Computed values

the reaction Ru(dmbd)(CO)3* + O* → Ru(CO)3* + CH3C(CH2)C(CH2)(CH3)O* on Ru(0001) precovered with 7.5 O per nm² (1.59 nm² cell, dmbd: 2,3-dimethylbutadiene) was studied in rev-vdW-DF2 (remark: this method missed its lab check on clean surfaces' barriers; an adsorbed state may be short-lived; the barrier may be too high, as the path starts above the reactants' lowest state; only an estimate, as no saddle converged), where its E_a relative to separately adsorbed reactants equals 2.76 eV.